| crystal | symmetry | method | magnetic moment [μB per atom] |
|---|---|---|---|
| Ga3P4H3 | No. 8 | r2SCAN | 0.00 |
| MgCu2Ga | No. 225 | PBE | 0.00 |
| Ba2MnO4 | No. 139 | r²SCAN+rVV10 | 0.00 |
| Cu5Ta2S8 | No. 119 | r²SCAN+rVV10 | 0.00 |